DFT results

In3GaN3As [Amm2] by GFN1-xTB (tight binding) => Voigt–Reuss–Hill shear modulus 24.51 GPa, Hill Young's modulus E_H 66.11 GPa, polycrystalline Poisson's ratio ν (Hill average) 0.349, estimated Vickers hardness (empirical correlation) 3.701 GPa, speed of sound (longitudinal, polycrystalline) 4.164 km/s, shear sound speed (polycrystalline) 2.006 km/s
Hf2 Na2 O5 [P4/mmm] by MACE-MPA-0 (machine-learned potential) => mean atomic volume 14.5 Å3/atom
Rh3Pb2S2 [R-3m], on the lattice of Rh3Pb2Se2 by PBE => DOS within ~0.2 eV of E_F 0.476 states/eV per atom
Al2 Ga1 In1 O6 [R3], shear strain of +1.5% between the [1-100] and [0001] directions by PBEsol => elastic strain energy 0.629 meV atom⁻¹, τ 1.364 GPa
SiC [P3m1] by PBEsol => lowest zone-center optical phonon frequency (negative if imaginary) 163.1 1/cm, ε_∞ (isotropic average) 7.131, n_∞ (orientational average) 2.670, double refraction (n_e − n_o) 0.042 [observed: SiC (3C, F-43m): electronic permittivity = 6.38 (298 K); SiC (4H, P63mc): refractive index = 2.64 (at 600 nm); SiC (α (4H or 6H)): size of the birefringence = 0.043 (single crystal, at 589 nm)]
Ga3 In5 Se8 [C2] by PBEsol => first-shell ⟨d⟩ at the Se site 2.713 Å
Hg1 Te2 Zn1 [R3m] by Stillinger-Weber (force field) => mean atomic volume 30.9 Å3/atom
Hg1 S2 Zn1 [P3m1], -0.8% [0001] uniaxial strain by Stillinger-Weber (force field) => mean atomic volume 22.2 Å3/atom
Ga1 Sc1 Se2 Te1 [R3m] by rev-vdW-DF2 (remark: doubtful: the gap is so narrow that the bands may be crossed or inverted) => computed band gap 0.07 eV
Si5GeN8 [Pm], +2.4% uniaxial strain along [010] by HSE06@PBE => computed smallest direct gap 5.482 eV
Re4 Se1 Te7 [P3m1] by rev-vdW-DF2 => theoretical density 9.422 g cm⁻³, mean distance to the closest neighbouring atom 2.675 Å, cell parameter a 3.631 Å, unit-cell edge length c 26.50 Å, mean distance d_avg of the 6 nearest atoms from the Re site 2.682 Å
S3 Te1 W2 [Imm2] by PBE+D3(BJ) (remark: doubtful) => directionally averaged hole effective mass (harmonic mean) 0.825 m0
Hf1 Nb1 O8 Zr2 [P-4m2], -1.5% isotropic strain within the (001) plane by r²SCAN => computed band gap 0.00 eV
CrMnTe2 [Pmma], started as Pmma by r²SCAN (remark: doubtful: it relaxed to a cell whose proportions differ from the given one's by over 8%) => computed band gap 0.00 eV
Fe2 Ni1 Pd1 [P4/mmm] by r²SCAN => DOS within ~0.4 eV of E_F 0.933 states/eV per atom, near-E_F spin polarization -73.65 %, largest on-site spin moment 3.256 Bohr magnetons
Al3 O6 Sc1 [R3] by rigid-ion Morse (force field) => compression modulus 249 GPa